Computed values

According to MACE-MPA-0 (machine-learned potential), Fe$_4$Co$_6$Ni$_5$Pd (space group P1, triclinic) (remark: doubtful: the cells may differ in a second way, such as a distortion that only some of them made, so their differences needn't come from the stated change) has an energy of mixing from Fe2Co3Ni3 and Fe2Co3Pd3 in the C2/m structure of 12.75 meV/atom.

According to SOGGA11, 21R-silicon carbide has a formation energy of -0.4 eV/atom. When SiC (phase not stated) is measured, the formation enthalpy is -65.3 kJ/mol (298 K, marked uncertain).

At the HSE06 level, Ge incorporated on the Si sublattice ($\mathrm{Ge_{Si}}$) in HfWSi (space group Pnma, orthorhombic) (1 in 8) shows a density of states within about 0.4 eV of the Fermi level of 0.306 states/eV per atom.

At the N12 level, the (001) surface of B20 PdGa (9.8 Å film) (remark: doubtful: it includes the strain energy of another functional's geometry) shows a surface energy of 1.3 J/m2.

At the LDA level, the (010) surface of Ni$_5$Ge (space group Cmmm, orthorhombic) (5.2 Å film) shows a computed band gap of 0.0 eV.

At the PBEsol level, the (001) surface of Au6CuIn2 (space group P42/mnm) (6.0 Å film) shows a work function of 4.7 eV.

According to PBEsol, the (100) surface of UCu$_2$Ge$_2$ (space group I4/mmm, tetragonal) (6.0 Å film) has a computed band gap of 0.0 eV. In the lab, bulk UCu2Ge2 (ThCr2Si2 type, I4/mmm) shows a band gap of 0 eV (a metal, no gap).

According to r2SCAN, N incorporated on the S sublattice ($\mathrm{N_{S}}$) (site 1 of 3) in Pb$_5$SnS$_3$Se$_3$ (space group P3m1, trigonal) (1 in 9) has a lattice constant a of 4.278 Å, a lattice constant c of 20.91 Å, a mean distance from the doped site to its 6 nearest neighbours of 2.820 Å and a change in volume per atom of -0.330 %.

According to r2SCAN, CoNi2Zn (space group I4/mmm) has a density of states within about 0.4 eV of the Fermi level of 0.738 states/eV per atom, a spin polarisation near the Fermi level of -61.49 % and a largest spin moment on one atom of 1.935 μB.

According to PET-OMat-S (machine-learned potential), Co incorporated on the Pd sublattice ($\mathrm{Co_{Pd}}$) (12-fold site) in Pd$_5$InSb (space group P4/mmm, tetragonal) (1 in 20) has a substitution energy of 1.5 eV.

At the r2SCAN level, the (100) surface of YTiIr$_2$Al (space group I-4m2, tetragonal) (8.0 Å film) shows a mean distance to the nearest neighbour of 2.556 Å, a distance between the film's outermost nuclei of 6.090 Å and a shortest distance between two atoms of 2.410 Å.

At the HISS level, a neutral Pt-site vacancy ($\mathrm{V_{Pt}}$) (site 2 of 2) in Pt$_2$Cu$_3$Al$_4$ (space group P2/m, monoclinic) (36-atom cell) shows a density of states within about 0.4 eV of the Fermi level of 0.275 states/eV per atom.